Calculated properties

InGaZnO<sub>4</sub> in the amorphous phase, Ga atom (neighbours O at 1.88, 1.92, 2.00 and 2.14 Å; H at 1.60 Å; nearest metal Ga at 3.06 Å; 1.6 Å from the defect) at interstitial H (charge -1; as H on metal; nearest metals Ga at 1.6 Å, Ga at 2.6 Å, In at 2.7 Å, Zn at 2.9 Å and Ga at 3.0 Å) / HSE06 on r²SCAN geometries (remark: such values missed their lab check; a learned potential made the glass; usually not the lowest form at this charge) / gallium-71 quadrupolar coupling C_Q -29.1 MHz / quadrupolar asymmetry 0.22